DFT results

| Formula | Symmetry | Case | Method | Remark | Result |
|---|---|---|---|---|---|
| Zn$_{3}$Sb$_{2}$ (trizinc diantimonide) | Pn-3m, No. 224 | - | PBEsol | doubtful | near-Fermi-level density of states (DOS, window half-width ≈ 0.2 eV) 0.284 states/eV per atom |
| ordered Sn$_{0.5}$Ge$_{0.5}$ | R3m, No. 160 | - | PBEsol | - | near-Fermi-level density of states (DOS, window half-width ≈ 0.2 eV) 0.166 states/eV per atom |
| TaNiIn2 | I4/mmm | - | PBEsol | - | near-Fermi-level density of states (DOS, window half-width ≈ 0.2 eV) 1.365 states/eV per atom; mean magnitude of the group velocity on the Fermi surface 2.017 10⁵ m/s |
| Re$_{3}$Al | R-3m, No. 166 | - | optB88-vdW | - | near-Fermi-level density of states (DOS, window half-width ≈ 0.2 eV) 0.719 states/eV per atom; mean magnitude of the group velocity on the Fermi surface 4.789 10⁵ m/s |
| anti-NiAs-type niobium nitride | - | +1% (0001) biaxial strain, out-of-plane dimension fixed | r2SCAN | - | near-Fermi-level density of states (DOS, window half-width ≈ 0.2 eV) 0.183 states/eV per atom; mean magnitude of the group velocity on the Fermi surface 4.555 10⁵ m/s; energy difference ΔE with respect to the unstrained lattice 5.209 meV per atom; mean in-plane stress σ$_{∥}$ (positive = tensile) 7.984 GPa |
| Ba2TiRuO6 | P4/mmm | on the lattice of Sr2TiRuO6 | PBE | - | near-Fermi-level density of states (DOS, window half-width ≈ 0.2 eV) 0.353 states/eV per atom |
| Rb | Im-3m | - | PBEsol | - | near-Fermi-level density of states (DOS, window half-width ≈ 0.2 eV) 0.889 states/eV per atom; mean magnitude of the group velocity on the Fermi surface 7.293 10⁵ m/s |
| AuCs$_{2}$PCl$_{6}$ | P4/mmm, No. 123 | - | r2SCAN+D3(BJ) | doubtful: the k-mesh, or the interpolation on it, may be too coarse | near-Fermi-level density of states (DOS, window half-width ≈ 0.2 eV) 0.122 states/eV per atom |
| CoIr$_{2}$Ru$_{3}$ | C2/m, No. 12 | - | LDA | - | near-Fermi-level density of states (DOS, window half-width ≈ 0.2 eV) 1.045 states/eV per atom; maximum site-projected spin moment 0.003 Bohr magnetons |
| VNiN$_{2}$Br$_{2}$ | P-6m2, No. 187 | - | PBEsol | - | near-Fermi-level density of states (DOS, window half-width ≈ 0.2 eV) 0.875 states/eV per atom; spin polarization near the Fermi level -22.31 %; maximum site-projected spin moment 1.201 Bohr magnetons |
| Al$_{2}$ZnCGe | P3m1, No. 156 | - | LDA | - | near-Fermi-level density of states (DOS, window half-width ≈ 0.2 eV) 0.425 states/eV per atom |
| Ga$_{3}$Sb$_{2}$As | P3m1, No. 156 | (0001)-plane biaxial strain: +1.5% | PBEsol | - | near-Fermi-level density of states (DOS, window half-width ≈ 0.2 eV) 0.039 states/eV per atom; energy difference ΔE with respect to the unstrained lattice 4.283 meV per atom; mean in-plane stress σ$_{∥}$ (positive = tensile) 1.759 GPa |